DFT results

According to r2SCAN on HSE06 geometries, Ba on Hf's site next to Ba on Hf's site in monoclinic HfO2 (P21/c) (charge -1, spin 1/2, about C1 symmetry, nucleus: Ba with 10 O at 2.32 to 3.31 Å, part of the defect, 2.45 Å from the atom with the most spin) (remark: this charge is never the stable one) has a ¹³⁷Ba nuclear quadrupole coupling constant of -114 MHz and a net unpaired spin inside the atomic Voronoi polyhedron of 0.023 electrons.